First-principles data

Formula; System; Functional; Remark; Result
amorphous Ga-Zn mixed oxide with a molar Ga-to-Zn ratio of 5:1; O atom (bonded to 3 Ga at 1.83 to 1.93 Å), quenched structure 4, no defects; LAK on r2SCAN geometries; "such values missed their lab check; a learned potential made the glass"; C_Q(¹⁷O) 4.14 MHz
amorphous In-Ga oxide (In:Ga = 1:5); "O atom (bonded to 3 Ga; 3.44 Å from the defect) at an O vacancy holding one H (charge -1; as H on metal; the missing O was bonded to 1 In and 2 Ga; nearest metals Ga at 1.6 Å, Ga at 2.0 Å, In at 2.2 Å, Ga at 3.3 Å and Ga at 3.3 Å)"; r²SCAN; "such values missed their lab check; a learned potential made the glass; metals trap two of the electrons, and in HSE06 such forms are almost never as stable as charge +1"; "C_Q(¹⁷O) 6.10 MHz; η (EFG) 0.15"
amorphous In-Ga-Zn oxide (In:Ga:Zn = 2:3:1); "O atom (bonded to 2 In and 2 Zn; 3.74 Å from the defect) at an O vacancy (charge +2; the missing O was bonded to 1 In and 2 Ga; nearest metals Ga at 1.9 Å, In at 2.0 Å, Ga at 2.2 Å, In at 2.9 Å and Ga at 3.6 Å)"; LAK on r2SCAN geometries; "such values missed their lab check; a learned potential made the glass; includes a lasting rearrangement of the glass"; C_Q(¹⁷O) -1.92 MHz
amorphous In-Ga-Zn oxide (In:Ga:Zn = 1:4:1); O atom (bonded to 1 In, 2 Ga and 1 Zn at 1.88 to 2.20 Å), defect-free, quenched sample 3; r2SCAN with semicore states; "such values missed their lab check; a learned potential made the glass"; C_Q(¹⁷O) 2.51 MHz
amorphous In-Zn mixed oxide with a molar In-to-Zn ratio of 1:2; "O atom (bonded to 1 In and 3 Zn; 2.77 Å from the defect) at interstitial H (charge -1; as H on metal; nearest metals In at 1.9 Å, In at 2.0 Å, Zn at 2.8 Å, In at 2.9 Å and Zn at 3.1 Å)"; r²SCAN; "such values missed their lab check; a learned potential made the glass; usually not the lowest form at this charge"; "C_Q(¹⁷O) -2.07 MHz; η (EFG) 0.84"
Ga2O3 (amorphous); "O atom (bonded to 3 Ga; 3.24 Å from the defect) at interstitial H (charge -1; as H on metal; nearest metals Ga at 1.6 Å, Ga at 2.5 Å, Ga at 3.0 Å, Ga at 3.2 Å and Ga at 3.3 Å)"; LAK on r2SCAN geometries; "such values missed their lab check; a learned potential made the glass; usually not the lowest form at this charge; includes a lasting rearrangement of the glass"; C_Q(¹⁷O) 4.96 MHz
amorphous 5:1:6 indium-gallium-zinc oxide; "O atom (bonded to 4 In; 3.16 Å from the defect) at an O vacancy with one H 2.7 Å away (charge -1; as H on metal; the missing O was bonded to 1 In, 1 Ga and 1 Zn; the metals nearest to the vacant site are Ga at 1.6 Å, Zn at 1.7 Å, In at 2.3 Å, Zn at 3.2 Å and Zn at 3.7 Å)"; LAK on r2SCAN geometries; "such values missed their lab check; a learned potential made the glass; it may ionize in a larger cell; metals trap two of the electrons, and in HSE06 such forms are almost never as stable as charge +1"; C_Q(¹⁷O) 3.38 MHz
amorphous Ga-Zn oxide (Ga:Zn = 2:1); "O atom (bonded to 3 Ga; 3.51 Å from the defect) at interstitial H (charge +1; as a hydroxyl; nearest metals Ga at 2.4 Å, Zn at 2.5 Å, Zn at 2.6 Å, Ga at 2.8 Å and Ga at 3.1 Å)"; LAK on r2SCAN geometries; "such values missed their lab check; a learned potential made the glass"; C_Q(¹⁷O) 5.06 MHz
InGaZnO4 (amorphous, low density, 5.24 g/cm³); "O atom (bonded to 2 In and 1 Ga; 3.81 Å from the defect) at an O vacancy with one H 2.3 Å away (charge +1; as H on metal; the missing O was bonded to 1 In, 1 Ga and 1 Zn; the metals nearest to the vacant site are In at 2.1 Å, Zn at 2.4 Å, Ga at 3.3 Å, In at 3.5 Å and Zn at 3.7 Å)"; r²SCAN; "such values missed their lab check; a learned potential made the glass; includes a lasting rearrangement of the glass"; "C_Q(¹⁷O) 4.45 MHz; η (EFG) 0.87"
amorphous 1:2:1 indium-gallium-zinc oxide; "O atom (bonded to 2 In and 2 Ga; 3.45 Å from the defect) at an O vacancy with one H 3.9 Å away (charge -1; as H on metal; the missing O was bonded to 1 In, 2 Ga and 1 Zn; the metals nearest to the vacant site are Ga at 1.8 Å, In at 2.0 Å, In at 2.2 Å, Zn at 2.5 Å and In at 3.2 Å)"; HSE06 on r2SCAN geometries; "such values missed their lab check; a learned potential made the glass; the structure isn't a minimum in HSE06; metals trap two of the electrons, and in HSE06 such forms are almost never as stable as charge +1"; C_Q(¹⁷O) 3.72 MHz
amorphous In-Ga-Zn oxide (In:Ga:Zn = 2:1:3); O atom (bonded to 1 In, 1 Ga and 1 Zn at 1.80 to 2.09 Å), defect-free, quenched sample 5; r2SCAN with semicore states; "such values missed their lab check; a learned potential made the glass"; C_Q(¹⁷O) 5.00 MHz
amorphous In-Ga mixed oxide with a molar In-to-Ga ratio of 3:1; O atom (bonded to 1 In and 2 Ga at 1.92 to 2.13 Å), quenched structure 7, no defects; r2SCAN with semicore states; "such values missed their lab check; a learned potential made the glass"; C_Q(¹⁷O) 2.72 MHz